Relaxed structures from a DFT study of these cases:
- an O vacancy with added S near the interface of monoclinic HfO2(001) on amorphous SiO2
- an O vacancy near the interface of monoclinic HfO2(001) on amorphous SiO2

They can include metastable forms and reference structures, such as a clean host or a free molecule. Learned potentials proposed many of the starting structures, and made any amorphous part.

A periodic cell (Hf50O177SSi39, charge +3, net moment 1 μB), relaxed in r2SCAN:
267
Lattice="11.4649 0 0 0.1224 11.5557 0 0 0 26.6217" pbc="T T T"
O 10.499 1.806 0.044
O 0.547 4.056 0.013
O 2.907 8.625 0.085
O 7.932 8.83 0.116
O 3.493 11.309 0.117
O 5.97 4.13 0.154
O 1.22 6.704 0.217
O 2.768 2.252 0.501
O 0.586 9.267 0.48
O 7.416 0.266 0.587
O 9.622 5.213 0.568
Hf 5.668 11.328 0.666
O 5.537 6.786 0.788
Hf 3.573 6.739 0.896
Hf 9.992 8.971 0.943
Hf 0.748 2.199 1.191
Hf 7.7 4.499 1.154
Hf 9.115 0.754 1.34
Hf 4.558 3.125 1.439
Hf 2.385 10.055 1.546
Hf 0.124 5.551 1.557
O 8.246 2.712 1.704
O 3.525 4.87 1.739
Hf 6.827 7.946 1.66
O 1.179 0.285 1.769
O 5.8 9.661 1.84
O 10.618 7.32 1.993
O 5.394 1.399 2.354
O 7.749 6.095 2.434
O 10.088 10.658 2.377
O 0.875 3.728 2.522
O 3.264 8.291 2.551
O 10.764 1.708 2.699
O 6.225 4 2.724
O 8.583 8.623 2.707
O 3.819 10.899 2.803
O 1.605 6.229 2.853
O 8.101 0.547 3.228
O 3.459 2.8 3.231
O 10.318 5.086 3.228
O 1.204 9.692 3.247
O 5.887 7.546 3.477
Hf 7.082 2.261 3.627
Hf 0.292 11.515 3.629
Hf 2.546 4.596 3.707
Hf 9.476 6.925 3.692
Hf 4.8 9.292 3.745
Hf 3.923 0.99 4.033
Hf 10.809 3.315 4.116
Hf 6.277 5.642 4.131
Hf 1.733 7.898 4.11
Hf 8.627 10.283 4.06
O 1.89 0.713 4.427
O 4.277 5.353 4.443
O 6.612 10.022 4.42
O 8.796 2.995 4.46
O 11.192 7.522 4.569
O 5.825 1.286 5.017
O 10.504 10.514 5.034
O 1.253 3.592 5.092
O 8.171 5.893 5.083
O 3.603 8.212 5.144
O 11.103 1.433 5.333
O 6.543 3.743 5.341
O 2.022 6.031 5.41
O 8.905 8.358 5.359
O 4.335 10.684 5.364
O 3.544 2.001 5.894
O 10.434 4.352 5.915
O 1.32 8.955 5.912
O 8.236 11.284 5.895
O 5.907 6.543 6.017
Hf 1.544 1.682 6.281
Hf 8.432 4.011 6.301
Hf 3.889 6.31 6.341
Hf 10.807 8.584 6.321
Hf 6.245 10.928 6.28
Hf 9.855 0.386 6.693
Hf 5.271 2.699 6.686
Hf 0.709 5.002 6.749
Hf 7.645 7.313 6.737
Hf 3.049 9.628 6.737
O 4.309 4.478 7.118
O 6.635 9.082 7.057
O 2.1 11.423 7.101
O 8.94 2.215 7.15
O 11.287 6.815 7.229
O 6.164 1.008 7.67
O 1.593 3.303 7.707
O 8.501 5.614 7.721
O 3.929 7.914 7.733
O 10.828 10.242 7.657
O 0.036 1.236 7.984
O 6.957 3.571 7.98
O 2.385 5.858 8.026
O 9.309 8.137 8.017
O 4.726 10.487 7.97
O 8.749 0.043 8.494
O 4.202 2.367 8.518
O 11.044 4.622 8.544
O 1.941 9.258 8.522
O 6.585 6.998 8.637
Hf 7.85 1.83 8.903
Hf 3.264 4.146 8.937
Hf 5.593 8.763 8.906
Hf 1.028 11.079 8.931
Hf 10.177 6.447 9.018
Hf 4.654 0.569 9.304
Hf 9.368 9.793 9.294
Hf 0.093 2.838 9.36
Hf 7.028 5.168 9.354
Hf 2.41 7.48 9.369
O 7.351 9.471 9.646
O 2.665 0.17 9.757
O 5.027 4.897 9.802
O 0.453 7.007 9.932
O 9.568 2.35 9.956
O 11.198 10.04 10.243
O 6.552 0.827 10.294
O 1.934 3.127 10.3
O 8.877 5.343 10.318
O 4.309 7.719 10.331
O 0.396 0.934 10.642
O 7.22 3.312 10.59
O 2.769 5.56 10.621
O 5.095 10.163 10.59
O 9.586 7.882 10.776
O 4.259 1.667 11.059
O 11.16 4.048 11.121
O 1.985 8.774 11.099
O 8.927 10.92 11.058
Hf 7.056 10.417 11.447
Hf 9.113 3.683 11.479
O 6.674 6.166 11.49
Hf 2.301 1.17 11.584
Hf 4.699 5.907 11.557
Hf 11.486 8.124 11.716
Hf 3.666 9.352 11.83
Hf 6.017 2.148 11.886
Hf 1.471 4.58 11.911
Hf 10.664 11.361 11.967
Hf 8.28 7.109 12.423
O 7.277 8.785 12.449
O 3.216 11.142 12.424
O 5.057 3.959 12.467
O 1.43 6.772 12.648
O 2.496 2.966 12.814
O 11.042 9.69 12.799
O 6.068 0.11 12.868
O 3.966 7.628 12.945
O 7.838 2.461 12.987
O 9.166 4.876 13.112
O 0.753 0.527 13.155
O 10.4 6.977 13.151
O 3.275 5.276 13.286
O 9.194 0.326 13.51
S 10.659 2.606 13.596
Si 3.888 3.47 13.576
O 0.363 4.753 13.631
Si 2.723 6.789 13.633
O 4.718 1.922 13.686
Si 10.415 5.532 13.959
Si 8.755 1.722 14.145
O 1.782 9.701 14.233
Si 5.28 0.481 14.255
O 8.098 6.967 14.405
Si 1.082 11.191 14.504
O 4.408 10.975 14.924
O 3.817 3.682 15.143
O 2.45 7.318 15.125
O 11.163 10.986 15.314
O 6.371 0.712 15.387
O 1.982 0.424 15.48
O 10.283 5.249 15.536
O 9.291 9.031 15.475
Si 1.87 8.77 15.594
O 8.393 2.059 15.684
Si 8.378 7.715 15.813
Si 10.594 9.703 16.145
O 0.379 8.645 16.169
Si 3.331 11.145 16.153
Si 6.964 1.756 16.465
O 6.031 3.076 16.53
O 6.956 8.04 16.471
Si 4.569 3.801 16.56
O 2.836 9.647 16.566
O 4.713 5.387 16.767
O 9.153 6.904 17.008
Si 10.296 5.765 17.088
O 3.747 0.477 17.377
O 0.305 6.339 17.406
O 3.568 3.115 17.613
O 10.217 10.149 17.623
O 4.713 7.898 17.69
Si 6.224 8.495 17.827
O 6.411 10.094 17.834
O 7.087 1.052 17.901
Si 4.295 6.358 17.993
Si 3.204 1.712 18.321
O 10.028 4.679 18.285
O 2.733 6.232 18.291
O 1.625 1.562 18.593
Si 1.211 6.422 18.744
Si 7.029 11.24 18.797
Si 10.061 10.663 19.139
O 5.17 5.811 19.233
O 6.787 7.89 19.24
O 10.798 0.451 19.306
O 8.482 10.888 19.409
O 1.061 7.847 19.458
O 4.021 1.692 19.692
Si 10.793 4.398 19.73
O 0.691 5.274 19.75
Si 0.495 1.462 19.766
O 11.217 2.87 19.932
O 5.944 11.342 19.98
Si 6.296 6.593 20.084
O 10.667 9.566 20.158
O 7.545 5.628 20.367
Si 0.663 8.964 20.521
O 1.836 10.098 20.468
Si 4.812 0.775 20.749
O 9.881 4.801 21.009
O 1.216 0.988 21.156
O 5.563 6.914 21.509
O 5.806 1.729 21.574
Si 8.405 5.026 21.595
Si 2.195 11.222 21.592
O 3.793 11.547 21.616
O 5.234 4.257 21.898
O 7.75 3.607 22.092
O 0.59 8.42 22.052
Si 6.241 3.061 22.339
Si 5.049 5.749 22.51
O 8.359 6.112 22.83
O 3.542 5.9 23.021
O 1.678 10.602 23.03
Si 0.757 9.287 23.404
O 6.063 2.619 23.906
O 5.969 5.783 23.854
O 10.782 9.727 23.987
Si 7.368 6.522 24.056
O 10.155 0.648 24.29
O 1.61 4.9 24.309
O 7.126 8.092 24.303
O 11.375 2.917 24.361
Si 3.163 5.253 24.461
O 8.278 10.374 24.481
O 3.626 1.368 24.634
O 1.369 8.354 24.582
O 3.959 3.879 24.805
O 10.566 5.357 24.757
Si 9.811 10.723 24.777
Si 4.791 2.518 24.863
Si 0.318 4.339 25.023
Si 11.132 1.558 25.149
Si 7.278 9.377 25.279
O 8.033 5.924 25.448
O 1.148 0.982 25.652
O 3.503 6.239 25.653
O 5.937 10.157 25.699
Si 9.621 6.117 25.804
Si 2.766 1.04 25.963
O 10.096 7.62 26.017
Si 1.411 8.18 26.174
O 5.272 2 26.372
O 9.952 10.744 26.411

A periodic cell (Hf50O177SSi39, charge +4), relaxed in r2SCAN:
267
Lattice="11.4649 0 0 0.1224 11.5557 0 0 0 26.6217" pbc="T T T"
O 0.603 4.03 0.003
O 8.232 8.667 0.016
O 10.583 1.756 0.091
O 3.564 11.243 0.061
O 2.929 8.459 0.153
O 6.365 4.08 0.33
O 9.715 5.181 0.415
O 0.697 9.31 0.442
O 7.554 0.24 0.6
O 2.883 2.217 0.584
O 5.598 7.035 0.56
Hf 5.795 11.363 0.708
Hf 10.135 9.053 1.067
Hf 0.879 2.163 1.206
Hf 3.785 6.784 1.164
Hf 7.925 4.41 1.308
Hf 9.22 0.738 1.395
Hf 4.885 3.136 1.382
Hf 0.192 5.477 1.573
Hf 6.971 7.931 1.598
Hf 2.534 10.074 1.554
O 1.318 0.255 1.79
O 8.481 2.618 1.877
O 3.933 4.898 1.869
O 10.737 7.287 1.949
O 6.086 9.695 1.935
O 5.612 1.412 2.38
O 7.879 6.152 2.431
O 10.264 10.628 2.397
O 1.039 3.743 2.514
O 1.83 6.269 2.61
O 3.441 8.346 2.58
O 8.739 8.631 2.725
O 4.025 10.921 2.745
O 10.956 1.69 2.752
O 6.471 3.961 2.865
O 10.404 5.032 3.129
O 3.67 2.817 3.233
O 1.357 9.686 3.232
O 8.247 0.48 3.27
O 5.926 7.479 3.352
Hf 7.307 2.239 3.724
Hf 2.776 4.582 3.658
Hf 9.612 6.937 3.704
Hf 5.018 9.323 3.741
Hf 0.492 11.533 3.674
Hf 4.125 1.026 4.029
Hf 1.898 7.902 4.109
Hf 8.802 10.267 4.123
Hf 11.005 3.297 4.161
Hf 6.447 5.651 4.16
O 2.092 0.749 4.407
O 4.455 5.337 4.505
O 11.364 7.504 4.53
O 6.816 9.918 4.532
O 9.018 2.938 4.582
O 10.682 10.534 5.028
O 6.01 1.287 5.058
O 1.45 3.612 5.075
O 8.349 5.908 5.077
O 3.786 8.231 5.132
O 2.187 6.07 5.329
O 4.533 10.707 5.336
O 11.308 1.454 5.353
O 6.768 3.768 5.414
O 9.108 8.365 5.375
O 3.751 2.043 5.903
O 10.639 4.44 5.89
O 1.51 8.968 5.866
O 8.426 11.348 5.915
O 6.086 6.653 5.995
Hf 1.754 1.741 6.277
Hf 4.06 6.374 6.341
Hf 11.005 8.63 6.329
Hf 6.433 10.959 6.313
Hf 8.64 4.049 6.365
Hf 10.053 0.41 6.733
Hf 5.47 2.758 6.723
Hf 0.907 5.076 6.748
Hf 3.254 9.646 6.71
Hf 7.82 7.363 6.774
O 2.286 11.441 7.011
O 4.539 4.559 7.123
O 6.923 9.173 7.171
O 9.251 2.305 7.295
O 11.499 6.888 7.255
O 11.044 10.284 7.581
O 6.406 1.063 7.698
O 1.787 3.375 7.686
O 8.697 5.683 7.725
O 4.143 7.978 7.742
O 4.939 10.541 7.932
O 0.263 1.293 7.975
O 7.184 3.618 8.009
O 2.579 5.947 7.991
O 9.493 8.186 8.055
O 8.937 0.059 8.529
O 4.449 2.464 8.548
O 2.129 9.303 8.472
O 11.25 4.707 8.565
O 6.782 7.068 8.649
Hf 1.288 11.127 8.844
Hf 3.509 4.273 8.936
Hf 8.072 1.873 8.952
Hf 5.775 8.833 8.965
Hf 10.413 6.553 9.074
Hf 4.925 0.621 9.27
Hf 0.348 2.929 9.332
Hf 7.269 5.251 9.377
Hf 2.62 7.572 9.445
Hf 9.405 9.777 9.379
O 2.921 0.304 9.61
O 5.268 4.972 9.816
O 7.444 9.525 9.858
O 0.655 7.125 10.016
O 11.276 10.357 10.086
O 2.174 3.265 10.236
O 6.771 0.889 10.329
O 9.786 2.121 10.26
O 9.145 5.397 10.299
O 4.525 7.802 10.369
O 0.744 1.137 10.547
O 7.53 3.378 10.54
O 2.993 5.658 10.577
O 5.195 10.305 10.58
O 9.858 8.04 10.813
O 4.549 1.668 11.057
O 2.182 8.921 11.068
O 11.378 3.97 11.162
O 8.991 10.952 11.156
Hf 10.569 0.285 11.389
Hf 2.614 1.361 11.399
O 6.908 6.256 11.487
Hf 9.357 3.818 11.589
Hf 4.896 6.026 11.555
Hf 7.088 10.557 11.715
Hf 6.329 2.311 11.846
Hf 0.291 8.297 11.826
Hf 1.661 4.685 11.96
Hf 3.834 9.64 11.951
O 5.216 4.022 12.391
O 2.76 11.242 12.356
O 1.626 6.841 12.507
O 11.327 10.226 12.508
Hf 8.445 7.182 12.568
O 7.568 8.92 12.568
O 2.707 3.01 12.769
O 7.469 0.786 13.01
O 4.053 7.831 12.988
O 7.821 3.189 13.086
O 9.481 5.149 13.057
O 5.362 10.819 13.113
O 3.489 5.403 13.194
O 10.599 7.258 13.328
O 10.967 0.729 13.358
Si 4.125 3.449 13.513
O 5.035 1.937 13.588
O 0.576 4.87 13.595
Si 2.863 6.871 13.575
S 10.353 2.181 13.858
Si 8.197 1.89 14.002
Si 10.73 5.709 13.977
O 1.227 9.168 13.999
Si 0.213 10.585 14.107
Si 4.94 0.393 14.255
O 7.886 6.915 14.427
O 3.46 0.349 14.825
O 10.347 10.188 14.94
O 3.954 3.75 15.046
O 2.405 7.158 15.089
O 1.118 11.454 15.159
O 5.928 0.317 15.51
O 10.513 5.443 15.542
Si 1.713 8.583 15.469
O 7.826 1.966 15.552
Si 2.559 11.232 15.863
Si 7.979 7.232 16.015
O 2.819 9.631 15.996
O 9.146 8.325 16.245
Si 10.38 9.32 16.32
O 0.384 8.571 16.367
Si 6.562 1.457 16.48
Si 4.269 3.629 16.624
O 6.586 7.752 16.604
O 5.597 2.712 16.771
O 8.433 5.956 16.921
O 4.467 5.14 17.117
Si 9.979 5.514 17.085
O 2.608 0.327 17.298
O 2.996 2.946 17.332
O 4.227 7.76 17.586
O 10.245 10.287 17.584
O 10.94 6.591 17.832
Si 5.731 8.354 17.832
O 5.996 9.948 17.849
O 6.988 0.774 17.856
O 2.131 6.115 17.919
O 10.06 4.194 18.038
Si 3.734 6.268 18.026
Si 2.597 1.656 18.217
O 1.099 1.805 18.766
Si 0.781 6.379 18.778
Si 6.796 11.018 18.78
Si 9.857 10.54 19.134
O 6.14 7.866 19.333
O 8.244 10.514 19.311
O 3.716 1.495 19.356
O 4.263 6.017 19.537
O 10.406 0.383 19.557
Si 10.497 4.253 19.631
O 1.068 7.71 19.621
O 0.407 5.119 19.726
Si 0.061 1.466 19.962
O 5.804 11.373 20.004
O 10.522 9.381 20.055
Si 5.604 6.621 20.21
O 10.723 2.814 20.288
O 6.813 5.559 20.266
O 1.617 10.132 20.443
O 9.342 4.948 20.517
Si 0.535 8.915 20.515
Si 4.55 0.824 20.564
O 0.936 0.997 21.25
O 5.368 1.977 21.338
Si 7.962 5.096 21.297
O 3.454 0.07 21.511
Si 1.997 11.268 21.551
O 5.182 6.984 21.747
O 7.397 3.705 21.954
O 0.475 8.434 22.071
O 4.824 4.364 22.217
Si 5.907 3.145 22.28
O 8.184 6.253 22.454
Si 4.896 5.852 22.861
O 1.556 10.663 23.014
Si 0.733 9.313 23.381
O 5.928 2.553 23.81
O 3.608 6.147 23.766
Si 7.451 6.649 23.835
O 6.105 5.804 23.941
O 10.776 9.568 24.119
O 7.161 8.197 24.159
O 10.28 0.537 24.306
O 1.849 4.429 24.319
O 11.357 2.785 24.365
O 1.579 8.489 24.498
O 8.315 10.426 24.534
O 3.538 1.53 24.629
O 10.788 5.256 24.577
Si 9.858 10.672 24.828
Si 3.154 5.136 24.933
Si 4.835 2.487 24.959
Si 0.438 4.158 24.975
O 8.345 6.175 25.117
Si 11.204 1.455 25.206
O 4.226 3.965 25.343
Si 7.382 9.336 25.28
Si 9.813 5.954 25.615
O 1.223 0.964 25.756
O 6.064 10.028 25.861
Si 2.861 1.046 26.009
O 10.608 7.432 25.991
Si 1.496 8.286 26.062
O 2.772 5.982 26.253
O 0.511 6.869 26.308
O 5.318 1.772 26.365
O 10.034 10.71 26.454

A periodic cell (Hf50O177SSi39, charge +4), relaxed in r2SCAN:
267
Lattice="11.4649 0 0 0.1224 11.5557 0 0 0 26.6217" pbc="T T T"
O 0.554 4.05 0.012
O 10.509 1.786 0.064
O 2.878 8.616 0.092
O 7.939 8.795 0.086
O 3.475 11.293 0.071
O 6.115 4.1 0.242
O 1.168 6.713 0.173
O 2.788 2.249 0.498
O 9.656 5.226 0.525
O 0.57 9.281 0.468
O 7.449 0.24 0.571
Hf 5.661 11.354 0.644
O 5.398 6.929 0.77
Hf 3.474 6.744 1.014
Hf 9.98 8.965 0.954
Hf 0.783 2.192 1.183
Hf 7.742 4.454 1.177
Hf 9.146 0.748 1.362
Hf 4.684 3.137 1.373
Hf 2.397 10.073 1.53
Hf 0.11 5.525 1.551
Hf 6.798 7.943 1.627
O 8.28 2.642 1.746
O 3.584 4.836 1.736
O 1.186 0.279 1.762
O 5.83 9.685 1.852
O 10.634 7.313 1.985
O 5.454 1.391 2.342
O 7.729 6.118 2.405
O 10.117 10.644 2.377
O 0.891 3.731 2.517
O 3.273 8.318 2.555
O 10.795 1.7 2.714
O 8.587 8.623 2.69
O 6.28 3.975 2.773
O 1.692 6.242 2.765
O 3.836 10.918 2.776
O 8.122 0.517 3.236
O 3.52 2.799 3.219
O 10.314 5.071 3.204
O 1.218 9.691 3.239
O 5.883 7.546 3.462
Hf 7.114 2.239 3.642
Hf 0.316 11.511 3.633
Hf 2.592 4.567 3.669
Hf 9.473 6.925 3.671
Hf 4.824 9.307 3.727
Hf 3.948 1.003 4.013
Hf 10.836 3.306 4.119
Hf 6.295 5.641 4.114
Hf 1.744 7.894 4.096
Hf 8.647 10.267 4.058
O 1.913 0.725 4.415
O 4.293 5.359 4.431
O 6.633 10.01 4.431
O 8.827 2.98 4.476
O 11.202 7.509 4.551
O 5.841 1.279 5.024
O 10.523 10.51 5.034
O 1.279 3.587 5.081
O 8.184 5.89 5.063
O 3.612 8.213 5.128
O 8.92 8.354 5.343
O 11.128 1.433 5.353
O 6.567 3.744 5.355
O 2.026 6.031 5.378
O 4.35 10.682 5.352
O 3.565 1.999 5.893
O 10.457 4.363 5.913
O 1.332 8.948 5.898
O 8.256 11.287 5.894
O 5.918 6.551 6.003
Hf 1.574 1.685 6.276
Hf 8.451 4.015 6.295
Hf 3.898 6.323 6.313
Hf 10.822 8.585 6.302
Hf 6.262 10.933 6.267
Hf 9.871 0.383 6.692
Hf 5.288 2.713 6.678
Hf 0.734 5.006 6.732
Hf 7.649 7.32 6.717
Hf 3.063 9.63 6.713
O 4.316 4.49 7.099
O 6.65 9.092 7.059
O 2.092 11.413 7.082
O 8.973 2.224 7.157
O 11.303 6.82 7.226
O 10.842 10.239 7.649
O 6.183 1.015 7.672
O 1.6 3.307 7.696
O 8.51 5.63 7.701
O 3.937 7.923 7.718
O 0.053 1.222 8.035
O 6.976 3.58 7.975
O 2.391 5.872 8.006
O 9.311 8.145 8.001
O 4.737 10.5 7.965
O 8.751 0.041 8.486
O 4.233 2.392 8.521
O 1.951 9.263 8.505
O 11.068 4.631 8.575
O 6.588 7.016 8.617
Hf 7.873 1.841 8.893
Hf 3.28 4.171 8.916
Hf 5.594 8.773 8.896
Hf 1.052 11.063 8.925
Hf 10.187 6.468 8.998
Hf 4.718 0.586 9.272
Hf 7.033 5.189 9.329
Hf 9.353 9.792 9.272
Hf 0.093 2.846 9.358
Hf 2.414 7.483 9.359
O 2.696 0.24 9.7
O 7.329 9.488 9.664
O 5.029 4.94 9.782
O 0.456 7.005 9.947
O 9.577 2.335 9.955
O 11.182 10.059 10.219
O 6.596 0.845 10.309
O 1.949 3.159 10.278
O 8.893 5.356 10.273
O 4.302 7.762 10.321
O 7.22 3.345 10.574
O 2.773 5.588 10.611
O 5.07 10.229 10.619
O 0.437 0.941 10.772
O 9.591 7.897 10.773
O 4.331 1.694 11.042
O 8.925 10.895 11.049
O 1.966 8.81 11.061
O 11.171 3.895 11.215
Hf 9.117 3.73 11.443
Hf 2.393 1.286 11.472
Hf 4.704 5.967 11.524
O 6.686 6.198 11.452
Hf 7.048 10.428 11.474
Hf 11.473 8.146 11.711
Hf 3.603 9.454 11.815
Hf 6.078 2.191 11.892
Hf 1.475 4.612 11.934
Hf 10.632 11.358 11.921
O 5.091 4.015 12.442
Hf 8.273 7.109 12.441
O 2.934 11.198 12.43
O 7.293 8.805 12.471
O 1.435 6.829 12.625
O 2.542 3.019 12.81
O 11.146 9.762 12.796
O 6.055 0.145 12.887
O 8.018 2.485 12.913
O 3.937 7.747 12.931
O 9.187 4.909 13.045
O 10.389 7.022 13.186
O 3.307 5.359 13.27
O 9.178 0.299 13.452
O 0.303 0.833 13.577
Si 3.936 3.549 13.567
O 0.374 4.797 13.597
Si 2.724 6.869 13.615
O 4.781 2.01 13.679
Si 10.427 5.526 13.92
Si 8.873 1.711 14.1
Si 5.27 0.551 14.267
S 11.101 2.254 14.305
O 8.006 6.901 14.395
O 1.622 9.828 14.368
Si 0.868 11.229 14.775
O 4.278 11.123 14.864
O 3.86 3.762 15.134
O 2.431 7.41 15.1
O 6.318 0.719 15.441
O 10.236 5.11 15.473
O 9.325 8.838 15.51
O 1.838 0.474 15.645
O 8.379 2.077 15.595
O 10.97 10.945 15.566
Si 1.857 8.826 15.665
Si 8.313 7.588 15.826
Si 3.29 11.225 16.174
O 0.418 8.659 16.348
Si 10.515 9.556 16.313
Si 6.976 1.795 16.447
O 6.064 3.133 16.52
O 6.924 8.001 16.494
Si 4.604 3.874 16.562
O 2.88 9.7 16.577
O 4.714 5.46 16.792
Si 10.231 5.61 17.037
O 9.037 6.692 16.985
O 0.215 6.251 17.339
O 3.766 0.553 17.368
O 3.6 3.181 17.607
O 4.696 7.966 17.725
O 10.01 9.872 17.782
O 6.521 10.092 17.838
O 7.142 1.089 17.877
Si 6.231 8.506 17.857
Si 4.235 6.432 18.003
O 10.006 4.506 18.217
O 2.651 6.348 18.223
Si 3.211 1.787 18.316
O 1.625 1.641 18.538
Si 1.114 6.382 18.683
Si 7.053 11.288 18.793
O 10.86 0.366 19.088
Si 10.019 10.637 19.203
O 5.041 5.867 19.28
O 6.763 7.874 19.269
O 0.816 7.771 19.432
O 8.476 11.006 19.51
O 0.675 5.161 19.648
Si 0.482 1.404 19.677
O 3.984 1.752 19.709
Si 10.764 4.297 19.677
O 11.146 2.767 19.943
O 5.893 11.384 19.898
Si 6.239 6.578 20.097
O 7.463 5.561 20.318
O 10.644 9.647 20.312
O 1.851 9.957 20.434
Si 0.606 8.903 20.534
Si 4.777 0.784 20.722
O 9.841 4.774 20.921
O 1.183 0.87 21.047
Si 8.372 4.991 21.529
Si 2.184 11.134 21.518
O 3.77 11.502 21.549
O 5.779 1.697 21.583
O 5.563 6.887 21.553
O 5.219 4.224 21.94
O 7.74 3.575 22.067
O 0.578 8.338 22.058
Si 6.238 3.024 22.345
Si 5.064 5.718 22.554
O 8.35 6.103 22.743
O 1.663 10.559 22.971
O 3.572 5.865 23.112
Si 0.75 9.254 23.375
O 6.085 2.568 23.911
O 6.007 5.758 23.877
Si 7.403 6.52 24
O 10.781 9.703 23.97
O 7.131 8.092 24.248
O 10.163 0.627 24.291
O 1.68 4.708 24.301
O 11.275 2.926 24.374
Si 3.193 5.171 24.523
O 8.283 10.361 24.462
O 3.574 1.415 24.575
O 1.379 8.354 24.565
O 10.672 5.431 24.734
Si 9.816 10.703 24.756
Si 4.828 2.451 24.882
O 4.083 3.881 24.955
Si 0.326 4.314 25.018
Si 11.116 1.553 25.158
Si 7.287 9.354 25.25
O 8.106 5.957 25.371
O 1.148 1.017 25.649
O 3.365 6.189 25.737
O 5.963 10.156 25.692
Si 9.668 6.139 25.769
Si 2.777 1.058 25.943
O 10.126 7.651 26.001
Si 1.393 8.199 26.152
O 5.236 1.817 26.355
O 9.938 10.722 26.399
